DFT (PBEsol) run on ZrHfO4 in C2/m (remark: doubtful) finished: formation energy = -3.50 eV/atom
DFT (PBEsol) run on Ag1 F6 Ga1 K2 in Fm3̄m, #225, using the K₂AgInF₆ cell parameters finished: lowest optical phonon at the zone centre (negative if imaginary) = -61.10 cm⁻¹